DFT results

ZrSnS4 (P2/m), sheet, 1 layer; DFT (LDA); E_vac − E_VBM 6.65 eV